DFT results

amorphous Al2O3 surface at a coverage of 7.2 OH per nm², surface O atom (bonded to S of the adsorbate; 1.1 Å below the adsorbate-free surface's top heavy atom) beside reacted SF4 (split into F2OS (with O from the slab, with no bond to the surface), HF (with H from the slab, with no bond to the surface) and F (on Al)), coverage 0.90 per nm² by r2SCAN on r2SCAN+rVV10 geometries (remark: one small patch, and a learned potential made the glass; the surface is metastable, as it has a lower form; other products may be lower) → Bader charge of O (ground state) -1.30 e, Bader charge of O (with the core hole, counting its charge) -0.74 e
cubic GaP [F-43m], O_i at the P-terminated core of the Lomer dislocation, Burgers vector 1/2⟨110⟩, line along ⟨110⟩, glide plane (001), core structure: 5/7 ring, one defect per 15.4 Å of line by r²SCAN (remark: not checked against measurements; the crystal between the cell's cores is strongly sheared) → transition level above the bulk valence band (0/-2, at the core) 0.89 eV, transition level above the bulk valence band (0/-2, in the bulk) 1.68 eV
dissociative electron attachment to gas-phase GeH2(CO) yielding H⁻ and GeH(CO) by r2SCAN-D4//ωB97X-D3(BJ) (remark: not checked against measurements) → thermochemical threshold energy at 0 K 1.92 eV
Ag substituting for Si at the Σ11 (113)[1-10] symmetric tilt grain boundary in fluorite CoSi2, 1.07 solute atoms per nm² by RPBE (remark: not checked against measurements) → segregation energy from the same sort of site in bulk CoSi2 (negative if bound) (most stable site) -1.34 eV
a free-standing (100) film of 6 cation layers cut from polar orthorhombic (Pca21) HfO2, polar axis c, at -1.5% biaxial strain, bare by HSE06 on r2SCAN+rVV10 geometries (remark: not checked against measurements) → surface energy (mean of both faces, relative to the equally strained crystal) 1.5 J/m², energy relative to the bulk monoclinic (P21/c) phase without strain 489.1 meV per cation, energy of the equally strained crystal that it was cut from relative to the bulk monoclinic (P21/c) phase without strain 97.7 meV per cation, magnitude of the difference between its faces' vacuum levels 0.00 eV
reaction SiCl* + H* → HCl* + Si* on Co/Si-terminated CoSi(100) precovered with 16.2 Si per nm², 1.17 nm² cell by harmonic transition-state theory on r2SCAN+rVV10//rev-vdW-DF2 (remark: the same calculation in rev-vdW-DF2 missed its lab check on clean surfaces' barriers; the surface itself rearranges; the layer rearranges into a lower form than its reference; an adsorbed state may be short-lived; the barrier may be far too high, as the path may not begin at the reactant's lowest pose; the layer is metastable; the slab's lower magnetic state isn't used) → log10 of the forward rate constant in s⁻¹ (200 °C, per site at unit coverages) -16.5, log10 of the forward rate constant in s⁻¹ (300 °C, per site at unit coverages) -11.3, log10 of the forward rate constant in s⁻¹ (400 °C, per site at unit coverages) -7.6
tetragonal (P42/nmc) Hf0.5Zr0.5O2 with Y on 6.25% of the cation sites, Gd on 6.25% of the cation sites and compensating vacancies on 3.12% of the O sites, stress-free, one quasi-random Hf14Zr14Y2Gd2O62 cell by r2SCAN+rVV10 (remark: the tetragonal cell is distorted, and is tetragonal only on average; nearer to cubic than to tetragonal) → mean Born effective charge of Y 3.98 e, mean Born effective charge of Hf 5.24 e, mean Born effective charge of Zr 5.35 e, mean Born effective charge of Gd 4.06 e, mean Born effective charge of O -2.65 e
180° polarization domain wall on (11-20) in wurtzite-structure Al0.167Sc0.417Ga0.417N, the armchair inversion boundary, one random arrangement of 240 sites by PBEsol on r2SCAN+rVV10 geometries (remark: not checked against measurements) → wall energy 192 mJ/m², mean barrier for the wall to move one step, held flat 132 mJ/m²
decomposition of *CH3N(CH3)CH2CN(CH3)CH3 to *CH3N(CH3)CCH2 and *N(CH3)2 over NiAl(110) by non-spin-polarized r2SCAN+rVV10//rev-vdW-DF2 in VASP (remark: the same calculation in rev-vdW-DF2 missed its lab check; these minima needn't be the lowest) → forward barrier from the local minimum just before the transition state 0.757 eV, reverse barrier from the local minimum just after the transition state 0.591 eV
interstitial oxygen in amorphous indium gallium zinc oxide (In:Ga:Zn = 4:1:1), at a site where it rests at charge 0 as a peroxide ion, with O bonded to Zn at 2.08 Å, In at 2.16 Å, and O bonded to In at 2.18 Å, In at 2.31 Å, Zn at 2.36 Å by HISS (remark: a learned potential made the glass; not checked against measurements, and a related check on crystals missed; one site in one model) → transition level below conduction band (0/-2) 0.87 eV, transition level above valence band (0/-2) 2.22 eV
amorphous InGaZnO4 (a-InGaZnO4), Zn atom (bonded to 5 O; 3.87 Å from the defect) at an O vacancy (charge +2; the missing O was bonded to 2 In, 1 Ga and 1 Zn; nearest metals Zn at 2.5 Å, In at 2.5 Å, Ga at 2.7 Å, In at 2.8 Å and Zn at 3.1 Å) by r²SCAN (remark: not checked against measurements; a learned potential made the glass; without the cell's charged background, about 0.2 eV higher per unit of positive charge; with the core hole its sign may differ) → initial-state Zn 1s binding-energy shift (relative to its element's mean in the defect-free film) 0.14 eV, initial-state Zn 1s binding-energy shift (relative to the same atom without the defect) 0.29 eV
gas-phase dissociation Si(NMe2)3(OH)⁺ → Si(NMe2)3 + OH⁺ by ωB97M-V//ωB97X-D3(BJ) (remark: not checked against measurements) → dissociation energy at 0 K 11.44 eV
Cu2O(100) with 5.6 bridging OH per nm² (a model of copper's native oxide), carrying the product of Ru(EtCp)2 → C14H17Ru* + H* (by C-H scission, and then H2O leaves to the gas, taking the surface's OH with it), H2 adsorbed, 1.43 nm² cell by transition-state theory on optB88-vdW//r2SCAN+rVV10 (remark: not checked against measurements; the precursor's own reaction is doubtful; the reference surface relaxed to a lower form) → log10 of the rate constant of molecular desorption in s⁻¹ (150 °C) 12.7, log10 of the rate constant of molecular desorption in s⁻¹ (250 °C) 12.8, log10 of the rate constant of molecular desorption in s⁻¹ (350 °C) 12.8, log10 of the rate constant of molecular desorption in s⁻¹ (450 °C) 12.8
O-precovered Mo(110) (θ = 0.5 ML, threefold hollows, 2×1 structure), reaction BuSH → SBu* + H* (by S-H scission, on the surface's metal atoms; BuSH = butanethiol), 1.12 nm² cell, gas at 10 Pa by transition-state theory on r2SCAN+rVV10 (remark: this method missed its lab check on sticking probabilities; assumes that the H is carried off; with estimated vibrations) → log10 of the net rate per site in s⁻¹, ignoring competing reactions (150 °C) 4.4, log10 of the net rate per site in s⁻¹, ignoring competing reactions (250 °C) 4.4, log10 of the net rate per site in s⁻¹, ignoring competing reactions (350 °C) 4.3, log10 of the net rate per site in s⁻¹, ignoring competing reactions (450 °C) 4.3
adsorbate-free Ru(0001), N atom (in C6H18N3Sn; bonded to 2 C and Sn) of reacted Sn(NMe2)4 (split into C6H18N3Sn (on Ru) and C2H6N (on Ru)), coverage 0.99 per nm² by RPBE ΔSCF on r2SCAN+rVV10 geometries (remark: its lab check passed, but had no case like this; other products may be lower; the hole is probably overscreened in this small cell; a charge-transfer final state, so the main line may lie higher) → core-level N 1s binding energy (from the Fermi level, calibrated to one measured line) 398.02 eV
perovskite-phase SrHfO3 with Al occupying 1 of the Hf sites and F occupying 1 of the O sites in 8 formula units, lowest arrangement found, stress-free, space group P1, pseudocubic axes a ≤ b ≤ c by LDA (remark: not checked against measurements) → lattice constant a 4.002 Å, lattice constant b 4.005 Å, lattice constant c 4.018 Å, volume per formula unit 64.39 Å³, mean bond angle at the anions that join octahedra 157.6 degrees, largest deviation of a cell angle from 90° 0.1 degrees